DFT results

formula, system, theory, remark, shortest bond length O-Zr [Å], longest bond length O-Zr [Å], bond length O-O (to the adsorbate) [Å]
(-111)-oriented monoclinic ZrO2 after surface hydroxylation (4.5 × 10¹⁴ OH/cm² in bridging sites), "surface O atom (bonded to 2 Zr, and to O of the adsorbate; 0.3 Å below the adsorbate-free surface's top heavy atom) beside adsorbed atomic O, adsorption density 0.75 nm⁻²", r2SCAN+rVV10, a bond of the surface opens, 2.20, 2.43, 1.48